Computed values

We ran HSEsol on Ti4Bi2Sb5As (space group #38) ((010) plane strained biaxially by -1.2%) and found that its calculated band gap is 0.00 eV.

When B2NP (space group #122) is calculated with LMBJ, the mean electron effective mass is 0.41 electron masses.

When RbCa2Cl5 (space group #71) (at p = 1.5 GPa) is calculated with r²SCAN, the longest distance from Rb to its first shell of neighbours is 3.472 Å and the change in volume is -4.667 %.

We ran rVV10 on AgTlSe (space group #62) (at the lattice parameters of AgTlTe) and found that its calculated band gap is 0.00 eV.

When MgHfPd2 (space group #225) is calculated with PBEsol, the formation energy is -0.70 eV per atom.

When SrOsRuO6 (space group #149) is calculated with PBEsol (remark: doubtful: the cells may be in different spin or electronic states, so their differences needn't come from the stated change; without LO-TO splitting), the highest zone-center phonon frequency is 678 cm⁻¹.

When Y3Ru2Au (space group P4/mmm) (+3% uniaxial strain along [100], other dimensions held) is calculated with r2SCAN+rVV10, the density of states within about 0.2 eV of the Fermi level is 0.521 states/eV per atom, the energy relative to the unstrained cell is 10.43 meV/atom and the uniaxial stress, positive in tension is 5.304 GPa.

When Nb2VMn (space group Fm-3m) is calculated with MACE-MPA-0 (machine-learned potential), the volume is 15.1 Å³ per atom.

When GaAl4As3Sb2 (space group #160) is calculated with PBEsol, the elastic constant C13 is 32.84 GPa, the elastic constant C33 is 124.5 GPa, the elastic constant C44 is 30.61 GPa, the Poisson's ratio (Hill average) is 0.265, the Vickers hardness (empirical estimate) is 5.294 GPa and the longitudinal speed of sound in a polycrystal is 5.072 km/s.

When V5Mo (space group #164) (+2.4% biaxial strain parallel to (0001), zero out-of-plane strain) is calculated with PBEsol, the lowest optical phonon at the zone centre (negative if imaginary) is 169.8 cm⁻¹.

When NbPdGe (space group #107) is calculated with AM05, the density of states within about 0.2 eV of the Fermi level is 0.735 states/eV per atom and the mean Fermi velocity is 3.235 10⁵ m/s.

When AgSnSb2 (space group #65) is calculated with PBEsol (remark: doubtful), the density of states within about 0.2 eV of the Fermi level is 0.483 states/eV per atom.

When GaAlB2N4 (space group #38) ((001) plane strained biaxially by -1.6%) is calculated with OFR2, the volume is 8.1 Å³ per atom.

When CaF2-type CoSi2 is calculated with PBEsol, the density of states within about 0.4 eV of the Fermi level is 0.324 states/eV per atom, the shear modulus (Hill average) is 81.81 GPa, the Young's modulus (Hill average) is 215.4 GPa, the elastic constant C11 is 274.2 GPa, the elastic constant C12 is 156.6 GPa and the elastic constant C44 is 102.0 GPa. In experiments on it, the Young's modulus is 160 GPa, the C11 is 225 GPa (single crystal, 298 K, ultrasonic), the C12 is 138 GPa (single crystal, 298 K, ultrasonic) and the C44 is 84 GPa (single crystal, 298 K, ultrasonic).

We ran PET-MAD-S 1.6 (machine-learned potential) on Sc6Bi2SbS3 (space group #12) and found that its volume is 21.5 Å³ per atom.

We ran WC on AuCuAl (space group #40) (remark: doubtful: it includes the strain energy of another functional's geometry) and found that its formation energy is -0.32 eV per atom.

We ran PBEsol on In3Al2P2As3 (space group #44) (shear strain of +4.5% between the [100] and [001] directions) and found that its lowest optical phonon at the zone centre (negative if imaginary) is 44.13 cm⁻¹.

When PdNiGaAl (space group #99) is calculated with SevenNet-l3i5 (machine-learned potential) (remark: doubtful: it relaxed to a cell whose proportions differ from the given one's by over 8%), the formation energy is -0.62 eV per atom.

When SrCaGaSbO6 (space group #82) is calculated with r²SCAN, the formation energy is -2.46 eV per atom.

When Li2In2TeSe3 (space group #5) is calculated with MACE-MPA-0 (machine-learned potential), the volume is 28.5 Å³ per atom.

When Bi3SbSe2Te4 (space group #160) is calculated with HSE06+D3(BJ), the calculated smallest direct gap is 0.645 eV and the hole mass (harmonic mean over directions) is 0.099 m_e.

When rhombohedral BiAlO3 is calculated with PET-OMAD-S (machine-learned potential), the shear modulus (Hill average) is 74.88 GPa, the Young's modulus (Hill average) is 190.0 GPa, the elastic constant C11 is 296.6 GPa, the elastic constant C12 is 118.9 GPa, the elastic constant C13 is 49.33 GPa and the elastic constant C33 is 230.7 GPa.

We ran PBEsol on YCuPdIn (space group #216) and found that its lowest optical phonon at the zone centre (negative if imaginary) is 80.29 cm⁻¹.

We ran r²SCAN on Zn2Hg4STe5 (space group #156) (remark: without LO-TO splitting) and found that its highest zone-center phonon frequency is 298 cm⁻¹.